Calculated properties

compound, space group, case, theory, remark, result
the reaction CHCC* → CCC* + H* on Al-terminated θ-CuAl2(001), -, -, rev-vdW-DF2, this method missed its lab check; the surface itself rearranges, activation energy (Ea) relative to the adsorbed reactant state 1.96 eV
C2H2 adsorbed on Rh(111) precovered with 11.9 O per nm², -, 1.01 nm² cell, rev-vdW-DF2, "this method missed its lab check on clean surfaces; the layer rearranges into a higher form than its reference, and a lower one may exist", Ead (negative = bound) -1.61 eV; change in adsorption energy relative to the clean surface (positive = weaker binding) 1.25 eV
amorphous HfO2 surface with an OH density of 6.7 nm⁻², -, "reaction [C4H9S]* + Hf(MeCp)2Me(OMe) → Me* + [C4H9S]Hf(MeCp)2(OMe) (Hf(MeCp)2Me(OMe) = methoxo(methyl)bis(methylcyclopentadienyl)hafnium) at a full inhibitor layer of butanethiol (bound by BuSH + OH* → C4H9S* + H2O; 3.3 per nm²), less one molecule per cell,, 1.19 nm² cell", r2SCAN+rVV10, one patch of a glass that a learned potential made, QTAIM charge of the reacting S atom at the transition state -0.67 e; QTAIM charge of the reacting C atom at the transition state -0.54 e
reaction W(CH3C(CH2)(CH3)N)* → W* + CH3C(CH2)(CH3)N* on Si-terminated tetragonal WSi2(112), -, -, rev-vdW-DF2, "this method missed its lab check; the saddle has no imaginary mode on a rigid slab; the barrier may be too low, as DFT didn't follow the whole path; a much lower path may exist; an earlier saddle may be higher", activation energy (Ea) relative to the adsorbed reactant state 1.56 eV
scandium trialuminide, "Pm-3m, no. 221", "interstitial H atom (H(i)), most stable site, H next to 2 Al and 2 Sc", DFT-r2SCAN, "rough, from a coarse k-mesh", trace of the relaxation volume tensor 2.7 Å³
α-cristobalite SiO2(101) surface with 4.9 single silanol groups per nm², -, "band of the O-C stretch of CH3 bonded to O (mixed with the skeletal bend at Si bonded to C and three O; 2 modes per cell) at the reacting site after the step O-H* + Si(nPr)(OMe)3 → O-Si(nPr)(OMe)2* + MeOH, 1.6 nm² cell", rev-vdW-DF2, such values missed their lab check in r2SCAN+rVV10; the product may have lower forms, intensity-weighted band centre (harmonic) 1058 1/cm
indium gallium zinc oxide, "P2/m, no. 10", "H–N defect pair (H(i)–N(O)), Ga and Zn ordered in rows, charge 0, on the O site with 2 Ga at 1.90 Å and 2 Zn at 1.99 to 2.34 Å, atom: N with 1 H at 1.02 Å, 2 Ga at 1.92 Å and 1 Zn at 2.01 Å, part of the defect", DFT-r2SCAN, -, ground-state partial charge on nitrogen from Bader analysis -1.50 e
amorphous V3Si, -, melt-quenched, DFT-PBEsol, a learned potential made the glass, N(EF) 0.89 states/(eV atom); energy above the Pm-3n crystal 0.257 eV/atom
single S atom on a pristine freestanding hexagonal SiO2 bilayer, -, at the transition state for passing through, r2SCAN+rVV10, -, absolute height relative to the sheet midplane 1.84 Å; atoms-in-molecules (Bader) charge of the sulfur atom -0.13 e; magnetic moment in the PAW sphere of S 1.07 μB; nearest-neighbour S(guest)–O(sheet) separation 2.71 Å; nearest-neighbour S(guest)–Si(sheet) separation 3.07 Å; largest sheet-atom displacement 0.09 Å
beta-gallia, "C2/m, no. 12", "interstitial N atom (N(i)), charge +2, C1 symmetry, local vibrational mode: the highest of 2, mainly a stretch of O-N", PBEsol at r2SCAN's lattice, "its lab check passed, but had no case like this", harmonic wavenumber 1265 1/cm
AP-stacked bilayer PtS2 along the sliding path from AbC AcB to AbC BaC, -, "under a vertical pressure of 8 GPa, sites lettered from the bottom, anions in capitals", HSE06-D3(BJ) on r2SCAN+rVV10 geometries, not checked against measurements, "change in the vacuum-to-vacuum electric potential difference, top minus bottom -404.6 mV; switchable 2D polarisation (half the magnitude of the change in vertical dipole per unit area) 1.791 pC/m"
beta-trisilicon tetranitride, "P6_3/m, no. 176", "N-site O (O(N)), charge -2, spin 1/2, on the N site with 3 Si at a mean 1.74 Å, about C1 symmetry, nucleus: Si with 4 N at 1.71 to 1.74 Å, 5.1 Å from the atom with the most spin", DFT-HSE06, this charge is never the stable one, spin-up minus spin-down electron count in the atom's Voronoi cell 0.007 electrons; s contribution to the site's PAW-sphere spin magnetisation 0.003 electrons; p-orbital spin population in the atom's PAW sphere 0.004 electrons
CuAl, C2/m, "Ru on Al's site, the 2d Al site, cell with β = 125°", RPBE, not checked against measurements, "relative formation energy of Ru (most stable site = 0) under extreme Cu-rich conditions, at which a native defect forms at no energy cost 1.26 eV; relative formation energy of Ru (most stable site = 0) under extreme Al-rich conditions, at which a native defect forms at no energy cost 2.05 eV; relative formation energy of Ru (most stable site = 0) at chemical potentials midway between the two limits 1.65 eV"
amorphous In-Ga-O with In:Ga = 1:2, -, "In atom (neighbours O at 2.10, 2.14, 2.19, 2.23, 2.28 and 2.41 Å; H at 2.05 Å; nearest metal Ga at 3.13 Å; 2.05 Å from the defect) at an O vacancy holding two H (charge +1; as two H on metals; the missing O was bonded to 1 In and 2 Ga; nearest metals Ga at 1.8 Å, In at 2.4 Å, In at 3.1 Å, Ga at 3.3 Å and Ga at 3.4 Å)", DFT-r2SCAN, a learned potential made the glass; this method's Ga and In couplings were 30 to 70% too small in two measured radicals; the isotropic part lacks core polarization; this form is never the stable one in HSE06, a_iso(¹¹⁵In) -102 MHz; A_min(¹¹⁵In) (hyperfine principal value of smallest magnitude) -79.0 MHz; second-strongest principal hyperfine coupling to the indium-115 nucleus -109 MHz; ¹¹⁵In hyperfine interaction along the principal axis of strongest coupling -118 MHz
the reaction Mo((CH3)3CN)2(CH3NCH2)(N(CH3)2)* → Mo((CH3)3CN)2(N(CH3)2)* + CH3NCH2* on Si-terminated hexagonal MoSi2(10-11), -, -, harmonic transition-state theory on optB88-vdW//rev-vdW-DF2, "the same calculation in rev-vdW-DF2 missed its lab check on barriers; only an estimate, as no saddle converged", "base-10 logarithm of the forward reaction rate constant in s⁻¹ at 200 °C 5.1; base-10 logarithm of the forward reaction rate constant in s⁻¹ at 300 °C 6.6; base-10 logarithm of the forward reaction rate constant in s⁻¹ at 400 °C 7.6; log10 of the site-normalized backward rate constant in s⁻¹ at unit coverages, 300 °C -4.2"
reaction Mo(N(CH3)2)4(g) + 2 SiH(CH3)3(g) → Mo(s) + 2 Si(CH3)3(N(CH3)2)(g) + 2 HN(CH3)2(g), -, -, CCSD(T) with measured sublimation enthalpies, -, ΔH_rxn(298 K) -3.08 eV